DFT results

According to r2SCAN, the (010) Ca2LaTaO6 surface (space group C2/m, monoclinic) (8.8 Å film) (remark: doubtful: the cells may differ in a second way, such as a distortion that only some of them made, so their differences needn't come from the stated change) has an electron affinity of 3.4 eV. According to r2SCAN+D4, a sheet of MgTe (space group R-3m) (4 layers) has an electron affinity of 3.1 eV. At the HISS level, the (100) CdHg4SeTe4 surface (space group Imm2, orthorhombic) (9.1 Å film) shows an electron affinity of 4.2 eV. At the LDA level, the (101) surface of LiYS2 (space group I41/amd) (9.7 Å film) shows an electron affinity of 3.7 eV. According to r2SCAN, the (11-20) surface of KCd2Zn2As3 (space group R-3m) (6.3 Å film) has an electron affinity of 3.6 eV. At the PBEsol level, the (11-20) InSiO3 surface (space group P-31m, trigonal) (9.5 Å film) shows an electron affinity of 4.8 eV. According to r2SCAN+D3(BJ)-ATM, the (11-20) surface of CdSnO3 (space group R3c) (5.5 Å film) has an electron affinity of 4.9 eV. At the HSE06 level, the (11-20) surface of Cd5SSe3Te (space group R3m) (8.6 Å film) shows an electron affinity of 4.0 eV. According to HSE06, the (100) AgCuTl2Cl6 surface (space group I4/mmm, tetragonal) (6.9 Å film) (remark: doubtful: this k-mesh is coarse for a metal) has an electron affinity of 6.1 eV. At the PBEsol level, the (100) MgHgS2 surface (space group Pna2_1, orthorhombic) (10.6 Å film) shows an electron affinity of 4.4 eV. At the PBEsol+SOC level, the (001) UPO4Cl surface (space group Cmcm, orthorhombic) (3.5 Å film) shows an electron affinity of 4.8 eV. At the HSE06 level, the (101) MgZrN2 surface (space group I4_1/amd, tetragonal) (12.0 Å film) shows an electron affinity of 2.6 eV.